DFT results

Compound & Space group & Method & Result \\
\hline
In3GaP3Bi & #8 & MACE-MPA-0 (machine-learned potential) & Hill-averaged shear modulus GH 18.04 GPa; E_VRH 48.45 GPa; Hill-averaged Poisson ratio 0.343; isotropic aggregate VP 3.762 km/s; transverse sound velocity vt of the polycrystalline aggregate 1.841 km/s; elastic-constant Debye temperature TD 202.9 K \\
Hg3ZnSSeTe2 & #8 & Stillinger-Weber (force field) & Hill-averaged shear modulus GH 18.33 GPa; E_VRH 49.34 GPa; highest phonon frequency at q = 0 for the cell used in the calculation 389.1 cm^-1; formation energy referenced to the I-42m phases of Hg4SSeTe2 and Zn4SSeTe2 3.628 meV per atom; Hill-averaged Poisson ratio 0.346; isotropic aggregate VP 3.219 km/s \\
TaTi3N2 & #44 & PET-OMat-S (machine-learned potential) & Hill-averaged shear modulus GH 83.34 GPa; E_VRH 217.3 GPa; Hill-averaged Poisson ratio 0.304; isotropic aggregate VP 6.277 km/s; transverse sound velocity vt of the polycrystalline aggregate 3.332 km/s; elastic-constant Debye temperature TD 471.5 K \\
Al3GaInScP6 & #143 & PET-OMat-S+D3(BJ) (machine-learned potential) & Hill-averaged shear modulus GH 28.90 GPa; E_VRH 77.12 GPa; highest phonon frequency at q = 0 for the cell used in the calculation 411.4 cm^-1; formation energy referenced to the P31m phases of In2GaAl3P6 and Sc2GaAl3P6 2.449 meV per atom; Hill-averaged Poisson ratio 0.334; isotropic aggregate VP 6.088 km/s \\